Task: estimate the r2SCAN result for Mg₄Pd₅Al (P4/mmm, #123).
Answer: abs. cross section per particle volume (small sphere in water, 400–700 nm) 32 μm²/μm³ and abs. cross section per particle volume (small sphere in water, 700–1350 nm) 3.3 μm²/μm³